Calculated properties

With r2SCAN+SOC, we obtain for the (0 0 1) face of Ag2 Al1 Cu3 (space group P2/m) (13.1 Å thin film) an E_vac − E_F of 4.70 eV.
Calculations on the (0 1 0) face of Ba3 Cl2 Sn1 (space group Immm) (9.9 Å thin film) with DFT (PBEsol) yield an E_vac − E_F of 2.38 eV.
With DFT (PBEsol), we obtain for the (11-20) face of Ag1 Au2 Cu1 In1 (space group R3m) (7.4 Å thin film) an E_vac − E_F of 4.40 eV.
Calculations on the (100) surface of LuMn2Ge2 (space group I4/mmm) (5.8 Å film) with hybrid DFT (HSE06) (remark: doubtful) yield an E_vac − E_F of 4.19 eV.
With hybrid DFT (HSE06), we obtain for the (110) surface of BaSr4Ca8 (space group C2/m) (15.5 Å film) an E_vac − E_F of 2.67 eV.
Calculations on the (010) surface of YNiGa (space group Pnma) (6.4 Å film) with DFT (PBEsol) yield an E_vac − E_F of 3.90 eV.
Calculations on the (1 0 0) face of Fe1 Pt2 Ti1 (space group I4/mmm) (3.8 Å thin film) with DFT (r2SCAN) (remark: doubtful) yield an E_vac − E_F of 4.70 eV.
With DFT (r2SCAN), we obtain for a (100) thin film of Al2 Au1 La1 Pt1 (ca. 9 Å thick, in the ordered crystal's own setting, outermost Al sites occupied by Ga) an E_vac − E_F of 3.93 eV.
With vdW-DF2, we obtain for a (110) thin film of Ni3 Sr2 (around 9 angstroms thick, outermost strontium swapped out for barium) an E_vac − E_F of 2.94 eV.
With DFT (r2SCAN), we obtain for the (10-10) face of Ge1 Hf1 Ni1 (space group P6_3mc) (14.0 Å thin film) an E_vac − E_F of 4.94 eV.
Calculations on the (1 0 0) face of Hf1 Ir8 (space group I4/mmm) (8.2 Å thin film) with hybrid DFT (HSE06) yield an E_vac − E_F of 4.61 eV.
With DFT (PBEsol), we obtain for the (100) surface of WPtCu (space group P4/nmm) (4.1 Å film) an E_vac − E_F of 4.68 eV.